DFT results

underdense amorphous InGaZnO4 of density 4.75 g/cm³, O atom (bonded to 1 In, 1 Ga and 1 Zn; 2.79 Å from the defect) at an O vacancy holding two H (charge +2; as one H on metal and a hydroxyl; the missing O was bonded to 2 In, 1 Ga and 1 Zn; nearest metals Ga at 1.9 Å, In at 2.2 Å, In at 2.6 Å, Zn at 2.6 Å and Zn at 3.5 Å)
functional: LAK on r2SCAN geometries
remark: such values missed their lab check; a learned potential made the glass
C_Q(¹⁷O): 5.14 MHz